Calculated properties

* BeFe2Mn4Si2 (Amm2): r²SCAN ρ 6.03 g cm⁻³, cohesive energy 4.15 eV atom⁻¹, electronic density of states at the Fermi level N(E_F) 0.40 per eV per atom
* Li2SiS3 (Cmc21): r2SCAN+rVV10 ρ 1.98 g cm⁻³, energy relative to competing phases -14 meV per atom, cohesive energy 4.09 eV atom⁻¹; vs measured: density 1.97 g/cm³ (equilibrium orthorhombic, calculated from lattice parameters)
* sulvanite NbCu3Te4: r²SCAN ρ 6.22 g cm⁻³, energy relative to competing phases -108 meV per atom, cohesive energy 3.76 eV atom⁻¹
* MnCoNiF6 (P42nm): r2SCAN+U ρ 4.40 g cm⁻³, energy relative to competing phases 3 meV per atom
* TlGaSnSe4 (P2): r²SCAN ρ 5.44 g cm⁻³, energy relative to competing phases 50 meV per atom, cohesive energy 3.14 eV atom⁻¹; vs measured: TlGaSnSe4 (cubic, Pa-3): density 5.77 g/cm³ (X-ray density)
* CoAg2O2 (P-3m1): r²SCAN ρ 8.37 g cm⁻³, energy relative to competing phases 9 meV per atom, cohesive energy 4.02 eV atom⁻¹, electronic density of states at the Fermi level N(E_F) 0.30 per eV per atom
* Al3NiDy3Si2 (P-62m): GGA-PBE ρ 6.68 g cm⁻³, energy relative to competing phases -22 meV per atom, electronic density of states at the Fermi level N(E_F) 0.43 per eV per atom
* fergusonite NbLuO4 (C2/c): r²SCAN ρ 7.70 g cm⁻³, energy relative to competing phases -106 meV per atom, cohesive energy 7.08 eV atom⁻¹
* Cs2KPbF6 (Fm-3m): r²SCAN ρ 4.81 g cm⁻³, energy relative to competing phases 26 meV per atom, cohesive energy 3.75 eV atom⁻¹
* FeZrAs (P-62m): r²SCAN ρ 7.76 g cm⁻³, energy relative to competing phases 116 meV per atom, cohesive energy 5.18 eV atom⁻¹, electronic density of states at the Fermi level N(E_F) 0.38 per eV per atom
* La2Rh5B4 (Fmmm): r²SCAN ρ 8.85 g cm⁻³, energy relative to competing phases -18 meV per atom, cohesive energy 6.20 eV atom⁻¹, electronic density of states at the Fermi level N(E_F) 0.34 per eV per atom
* Rh2NiTh3 (Cmcm): r²SCAN ρ 11.68 g cm⁻³, energy relative to competing phases 11 meV per atom, cohesive energy 6.34 eV atom⁻¹, electronic density of states at the Fermi level N(E_F) 0.60 per eV per atom
* ZnFeCsP2 (P21/c): r2SCAN+rVV10 ρ 4.61 g cm⁻³, energy relative to competing phases 28 meV per atom, cohesive energy 3.39 eV atom⁻¹
* InAg (Pmma): r²SCAN ρ 9.07 g cm⁻³, energy relative to competing phases 58 meV per atom, cohesive energy 2.64 eV atom⁻¹, electronic density of states at the Fermi level N(E_F) 0.28 per eV per atom
* FeKIO6 (P312): r²SCAN ρ 4.04 g cm⁻³, energy relative to competing phases 1 meV per atom, cohesive energy 3.67 eV atom⁻¹
* thiospinel Rh2FeS4: r²SCAN ρ 5.38 g cm⁻³, cohesive energy 4.50 eV atom⁻¹
* Mn2GeO5 (C2/c): r²SCAN ρ 4.56 g cm⁻³, energy relative to competing phases 62 meV per atom, cohesive energy 4.98 eV atom⁻¹
* K2LiMoCl6 (R3): r2SCAN+U+rVV10 ρ 2.63 g cm⁻³, energy relative to competing phases 38 meV per atom
* Mg3SiO4F2 (Pnma): r²SCAN ρ 3.21 g cm⁻³, energy relative to competing phases -5 meV per atom, cohesive energy 5.61 eV atom⁻¹; vs measured: density 3.194 g/cm³ (fluor-norbergite, X-ray density)
* PtK2P2 (Cmcm): r2SCAN+rVV10 ρ 4.33 g cm⁻³, energy relative to competing phases 28 meV per atom, cohesive energy 3.64 eV atom⁻¹
* MnP-type FeS (Pnma): r²SCAN ρ 4.97 g cm⁻³, energy relative to competing phases 69 meV per atom, cohesive energy 4.29 eV atom⁻¹, electronic density of states at the Fermi level N(E_F) 0.17 per eV per atom; vs measured: FeS (NiAs type, P63/mmc): cohesive energy 4.14 eV per atom; FeS (P-62c): density 4.84 g/cm³ (given as specific gravity)
* NiCuLa2O6 (P21/c): r²SCAN ρ 7.26 g cm⁻³, energy relative to competing phases 1 meV per atom, cohesive energy 5.72 eV atom⁻¹, electronic density of states at the Fermi level N(E_F) 0.10 per eV per atom
* NaAgC2N2 (P63/mmc): r²SCAN ρ 2.94 g cm⁻³, energy relative to competing phases 230 meV per atom, cohesive energy 4.81 eV atom⁻¹
* BaCoF4 (Cmc21): GGA-PBE ρ 4.85 g cm⁻³, energy relative to competing phases -4 meV per atom, cohesive energy 4.73 eV atom⁻¹; vs measured: density 4.98 g/cm³ (single crystal)
* Rh3Th7 (P63mc): r²SCAN ρ 11.76 g cm⁻³, energy relative to competing phases -9 meV per atom, cohesive energy 6.40 eV atom⁻¹, electronic density of states at the Fermi level N(E_F) 1.05 per eV per atom; vs measured: density 11.5 g/cm³ (D10_2, pycnometry)
* NiNa3O3 (Cc): r²SCAN ρ 3.09 g cm⁻³, energy relative to competing phases 51 meV per atom, cohesive energy 3.69 eV atom⁻¹
* NaCuPdBr6 (R3): r²SCAN ρ 4.57 g cm⁻³, energy relative to competing phases 51 meV per atom, cohesive energy 2.55 eV atom⁻¹
* MnNbH3 (Cmcm): r²SCAN ρ 6.62 g cm⁻³, cohesive energy 3.41 eV atom⁻¹, electronic density of states at the Fermi level N(E_F) 0.25 per eV per atom
* Li2VCl4 (Cmmm): r²SCAN ρ 2.55 g cm⁻³, energy relative to competing phases -2 meV per atom, cohesive energy 3.78 eV atom⁻¹
* SiB6 (R-3m): GGA-PBE ρ 2.37 g cm⁻³, energy relative to competing phases 78 meV per atom, cohesive energy 5.95 eV atom⁻¹, electronic density of states at the Fermi level N(E_F) 0.51 per eV per atom; vs measured: SiB6 (orthorhombic, Pnnm): density 2.47 g/cm³
* NbCoTe2 (Pmna): r²SCAN ρ 7.10 g cm⁻³, energy relative to competing phases 89 meV per atom, cohesive energy 4.30 eV atom⁻¹, electronic density of states at the Fermi level N(E_F) 0.51 per eV per atom
* Cr3SbS6 (R3): r²SCAN ρ 4.12 g cm⁻³, energy relative to competing phases 98 meV per atom, cohesive energy 3.84 eV atom⁻¹, electronic density of states at the Fermi level N(E_F) 0.08 per eV per atom